First-principles data

Formula  Space group  System  Functional  Theoretical band gap by G0W0 [eV]
AsHNa4O5  No. 62  atoms: as cut  G₀W₀@r2SCAN  7.41